DFT results

With PBE, we obtain for a neutral Ir-on-W antisite in WIrO4 (Cmmm) (24-atom cell) an electronic density of states near the Fermi level (within about 0.4 eV) of 0.334 states/eV per atom.